Calculated properties

Q: What does r2SCAN molecular dynamics give for the recoil ejection of Cl from the surface of initially bare α-quartz SiO2(0001), closed by siloxane bridges, then modified (added HCl: 0.7 per nm²) (kick along the outward normal to the Cl atom, which has 1 Cl-Si bond to the surface and is outermost, 1.44 nm² cell at 0 K, one trajectory after a recoil of 6.191 eV)?
A: The rise of the Cl (at 10.3 fs) is 0.57 Å, the rise of the Cl (at 20.8 fs) is 1.05 Å, the rise of the Cl (at 34.3 fs) is 1.53 Å, the rise of the Cl (at 52.3 fs) is 2.01 Å, the rise of the Cl (at 76.3 fs) is 2.52 Å and the rise of the Cl (at 104.8 fs) is 3.01 Å.